Computed values

DFT-HSE06 predicts that N substituting for Si, plus added H, near the SiO2/Si(001) interface in structural model 2 (0.8 Å into the amorphous SiO2 from interface 1) (remark: one site in one model; includes a wider rearrangement of the stack; its depth differs with its charge; not checked against measurements) has a binding energy (positive if bound) relative to interstitial H 7.0 Å into the Si (Fermi level at the CBM of Si) of 3.02 eV.